Crystal  Symmetry  Case  Theory  Remark  Result
monoclinic ZrO2  P21/c  point defect Cr(Zr), charge +1, spin 1/2, about C1 symmetry, nucleus: Zr with 7 O at 2.03 to 2.30 Å, 3.13 Å from the atom with the most spin  DD-PBE0 on HSE06 geometries  not checked against measurements  e²qQ/h (⁹¹Zr) -23.1 MHz
clean GaP(110) surface  -  reaction H2O(g) → OH* + H* (dissociative adsorption; OH goes to the Ga atom and H to the P atom) at two bonded surface atoms (bare Ga and bare P), 1.25 nm² supercell  r²SCAN+rVV10  not checked against measurements  E(pre-reaction complex) − E(surface) − E(gas-phase reactant) -1.10 eV; E(product) − E(separated reactants) -0.80 eV